DFT results

According to PBEsol, nickel-site platinum (Pt_Ni) (next to 6 Cu and 6 Ni) in NiCu3Al2 [P3m1, trigonal] (16.7% Pt) (remark: doubtful) has a net spin magnetisation per cell of 0.392 Bohr magnetons and a max. atomic spin moment ms of 0.165 Bohr magnetons.
At the HSE03 level, molybdenum-site titanium (Ti_Mo) (site 1 of 3) in Mo3VS3Se5 [P3m1, trigonal] (1 in 9) (remark: doubtful) shows a net spin magnetisation per cell of 3.212 Bohr magnetons.
At the PBEsol level, a neutral N vacancy (site 5 of 5) in GaAl4N5 [Cm] (50-atom cell) (remark: doubtful: the moment doesn't fit the electron count, so bands are partly filled on this k-mesh) shows a net spin magnetisation per cell of 0.567 Bohr magnetons and a max. atomic spin moment ms of 0.024 Bohr magnetons.
At the WC level, magnesium-site antimony (Sb_Mg) in MgVO3 [Cmcm, orthorhombic] (1 in 6) shows a net spin magnetisation per cell of 7 Bohr magnetons and a max. atomic spin moment ms of 1.762 Bohr magnetons.
According to r2SCAN, a neutral magnesium-on-tin antisite (Mg_Sn) (site 1 of 2) in CsRbMgSn [Amm2, orthorhombic] (32-atom cell) has a net spin magnetisation per cell of 2 Bohr magnetons and a max. atomic spin moment ms of 0.155 Bohr magnetons.
According to r2SCAN, F substituting for S (site 2 of 3) in V5S8 [C2/m] (1 in 16) has a net spin magnetisation per cell of 19 Bohr magnetons and a max. atomic spin moment ms of 1.958 Bohr magnetons.
According to rVV10, Al substituting for V (4-fold site) in beta-V2O5 [P21/m] (1 in 8) has a net spin magnetisation per cell of 2 Bohr magnetons and a max. atomic spin moment ms of 0.529 Bohr magnetons.
At the r2SCAN level, Pd substituting for Ni in PtNiCu2 [I4/mmm] (1 in 8) (remark: doubtful: two programs disagree under PBEsol) shows a net spin magnetisation per cell of 3.904 Bohr magnetons.